DFT results

InAl4Sb4As (Cm, monoclinic) was studied in PET-MAD-S 1.6+D3(BJ) (machine-learned potential), where its bulk modulus B equals 53 GPa.
SrMg2Pb2 (I4/mmm) was studied in HISS, where its bulk modulus B equals 32 GPa.
Within PET-MAD-S 1.6 (machine-learned potential), VTi3C4 (I4/mmm, tetragonal) is found to have a bulk modulus B of 246 GPa.
Within PET-OMat-S+D3(BJ) (machine-learned potential), Ga3SeS2 (P-1, triclinic) is found to have a bulk modulus B of 33 GPa.
Sc4In2O (I4/mmm) was studied in MACE-MPA-0 (machine-learned potential), where its bulk modulus B equals 65 GPa.
Within GGA-PBEsol, RaPtBr6 (R-3m, rhombohedral) is found to have a bulk modulus B of 20 GPa.
Within PET-MAD-S 1.6+D3(BJ) (machine-learned potential), Cd2SiTe4 (I-42m, tetragonal) is found to have a bulk modulus B of 27 GPa.
Within PET-OMat-S+D3(BJ) (machine-learned potential), ScSiTe3 (P-31m, trigonal) is found to have a bulk modulus B of 28 GPa.
Ba2Sr2AsSbI2 (P2/m, monoclinic) was studied in MACE-MPA-0 (machine-learned potential), where its bulk modulus B equals 20 GPa.
Within SOGGA, Cd5SnS4Se2 (P-3m1) is found to have a bulk modulus B of 78 GPa.
Within SevenNet-l3i5 (machine-learned potential), Ta2WNbP4 (P-6m2, hexagonal) is found to have a bulk modulus B of 226 GPa.
TaMo4CN4 (P3m1, trigonal) was studied in GGA-PBEsol, where its bulk modulus B equals 374 GPa.
PbCaS2 (R-3m, rhombohedral) was studied in GGA-PBEsol, where its bulk modulus B equals 61 GPa.
Sn2AsI (R-3m) was studied in PET-OMAD-S (machine-learned potential), where its bulk modulus B equals 36 GPa.
Lu6In2O (Fm-3m, cubic) was studied in GGA-PBEsol, where its bulk modulus B equals 73 GPa.
ZnSc2Hf (P4/mmm, tetragonal) was studied in GGA-PBEsol, where its bulk modulus B equals 80 GPa.